compound	space group	system	functional	local magnetic moment on La in the transition state [Bohr magnetons]	relaxation volume at the saddle point [Å³]	minimum La-Cu distance at the transition state [angstrom]	minimum La-Al distance at the transition state [angstrom]
tetragonal copper dialuminide (CuAl2)	I4/mcm, tetragonal	vacancy-mediated lanthanum diffusion, on Al's site, paired with a vacancy of Al	r²SCAN	0	17.7	2.93	2.97